Simulation summary

dried a-SiO2 with strained, exposed Si sites and 1.4 free OH/nm², reaction O-H* + HfCl4 → O-HfCl3* + HCl at a full inhibitor layer of butanethiol (bound by BuSH → C4H9S* + H*; 0.7 per nm²), 1.45 nm² cell, gas at 10 Pa by transition-state theory on r2SCAN+rVV10 (remark: not checked against measurements; one patch of a glass that a learned potential made; the slab has a lower form; with estimated vibrations) → Arrhenius activation energy of the reaction from the adsorbed state (250 °C) 0.76 eV, log10 of the prefactor of the reaction from the adsorbed state in s⁻¹ (250 °C) 13.1, log10 of the rate constant of the reaction from the adsorbed state in s⁻¹ (250 °C) 5.8, log10 of the reverse rate constant in s⁻¹ (250 °C) 11.9, log10 of the reaction probability per collision (250 °C) -1.7
bare ruthenium(0001), reaction HfCp(OMe)3 → C8H13HfO3* + H* (by C-H scission; HfCp(OMe)3 = (cyclopentadienyl)trimethoxohafnium) at a full inhibitor layer of acetic acid (bound by AcOH → C2H3O2* + ½ H2; 7.6 per nm²), less one molecule per cell,, 1.57 nm² cell, gas at 10 Pa by transition-state theory on r2SCAN+rVV10 (remark: not checked against measurements; with estimated vibrations) → Arrhenius activation energy of the reaction from the adsorbed state (250 °C) 1.35 eV, log10 of the prefactor of the reaction from the adsorbed state in s⁻¹ (250 °C) 8.4, log10 of the rate constant of the reaction from the adsorbed state in s⁻¹ (250 °C) -4.6, log10 of the reverse rate constant in s⁻¹ (250 °C) 9.0, log10 of the reaction probability per collision (250 °C) -15.5
bare tungsten(110), reaction Mo(cht)(CO)3 → C10H7MoO3* + H* (by C-H scission; Mo(cht)(CO)3 = tricarbonyl(cycloheptatriene)molybdenum) at a full inhibitor layer of (dimethylamino)trimethylsilane (bound by SiMe3(NMe2) → SiC5H14N* + ½ H2; 2.0 per nm²), 1.48 nm² cell, gas at 10 Pa by transition-state theory on optB88-vdW//r2SCAN+rVV10 (remark: not checked against measurements; the inhibitors move aside, over an unknown barrier; with estimated vibrations) → Arrhenius activation energy of the reaction from the adsorbed state (250 °C) 1.37 eV, log10 of the rate constant of the reaction from the adsorbed state in s⁻¹ (250 °C) -3.8, log10 of the reverse rate constant in s⁻¹ (250 °C) 3.2, log10 of the reaction probability per collision (250 °C) -15.1
a-Si3N4 slab terminated by NH2 (4.3 nm⁻²) and NH (4.3 nm⁻²), reaction [C5H7O2]* + TiCl4 → Cl* + [C5H7O2]TiCl3 at a full inhibitor layer of acetylacetone (enol) (bound by Hacac + NH2* → C5H7O2* + NH3; 3.4 per nm²), 1.16 nm² cell, gas at 10 Pa by transition-state theory on HSE06-D3(BJ)//r2SCAN+rVV10 (remark: not checked against measurements; a higher saddle may lie on the way; its edge-sharing tetrahedra may be unusually reactive; one patch of a glass that a learned potential made; the slab has a lower form; with estimated vibrations) → Arrhenius activation energy of the reaction from the adsorbed state (250 °C) 3.51 eV, log10 of the rate constant of the reaction from the adsorbed state in s⁻¹ (250 °C) -20.7, log10 of the reverse rate constant in s⁻¹ (250 °C) -23.2, log10 of the reaction probability per collision (250 °C) -28.4
bare copper(111), reaction RuO4 → RuO3* + O* at a full inhibitor layer of pivalic acid (bound by tBuCOOH → C5H9O2* + ½ H2; 3.4 per nm²), 1.48 nm² cell, gas at 10 Pa by transition-state theory on r2SCAN+rVV10 (remark: not checked against measurements; from a constrained structure, not a true saddle; the inhibitors move aside, over an unknown barrier; with estimated vibrations) → Arrhenius activation energy of the reaction from the adsorbed state (250 °C) 0.81 eV, log10 of the prefactor of the reaction from the adsorbed state in s⁻¹ (250 °C) 13.2, log10 of the rate constant of the reaction from the adsorbed state in s⁻¹ (250 °C) 5.3, log10 of the reverse rate constant in s⁻¹ (250 °C) 9.4, log10 of the forward rate per site in s⁻¹, ignoring the reverse reaction (250 °C) 4.2
clean (100)-oriented TiN surface, reaction [C4H9S]* + Ru(PhEt)(Et-chd) → [C4H9S]Ru(PhEt)* + Et-chd (Ru(PhEt)(Et-chd) = (1-ethyl-1,4-cyclohexadiene)(ethylbenzene)ruthenium) at a full inhibitor layer of butanethiol (bound by BuSH → C4H9S* + ½ H2; 5.6 per nm²), 1.78 nm² cell, gas at 10 Pa by transition-state theory on rev-vdW-DF2//r2SCAN+rVV10 (remark: not checked against measurements; from a constrained structure, not a true saddle; its electronic state is in doubt; the reference layer relaxed to a lower form; with estimated vibrations) → Arrhenius activation energy of the reaction from the adsorbed state (250 °C) 6.86 eV, log10 of the rate constant of the reaction from the adsorbed state in s⁻¹ (250 °C) -52.2, log10 of the reaction probability per collision (250 °C) -67.8
a-Al2O3 with an OH site density of 7.2 sites/nm², reaction [C6H5N]H* + Ru(EtCp)2 → [C6H5N]Ru(EtCp)* + EtCpH (Ru(EtCp)2 = bis(ethylcyclopentadienyl)ruthenium) at a full inhibitor layer of aniline (bound by aniline + OH* → C6H6N* + H2O; 4.5 per nm²), less one molecule per cell,, 1.11 nm² cell, gas at 10 Pa by transition-state theory on r2SCAN+rVV10 (remark: not checked against measurements; a higher saddle may lie on the way; crowded by its periodic images; one patch of a glass that a learned potential made; the slab has a lower form; with estimated vibrations) → Arrhenius activation energy of the reaction from the adsorbed state (250 °C) 3.84 eV, log10 of the prefactor of the reaction from the adsorbed state in s⁻¹ (250 °C) 11.9, log10 of the rate constant of the reaction from the adsorbed state in s⁻¹ (250 °C) -25.1
a-HfO2 with an OH site density of 6.7 sites/nm², reaction [C4H4N]* + HfCl4 → Cl* + [C4H4N]HfCl3 at a full inhibitor layer of pyrrole (bound by pyrrole + OH* → C4H4N* + H2O; 3.3 per nm²), 1.19 nm² cell, gas at 10 Pa by transition-state theory on optB88-vdW//r2SCAN+rVV10 (remark: not checked against measurements; from a constrained structure, not a true saddle; one patch of a glass that a learned potential made; the products lie above the transition state; with estimated vibrations) → Arrhenius activation energy of the reaction from the adsorbed state (250 °C) 0.58 eV, log10 of the rate constant of the reaction from the adsorbed state in s⁻¹ (250 °C) 7.6, log10 of the reaction probability per collision (250 °C) -1.1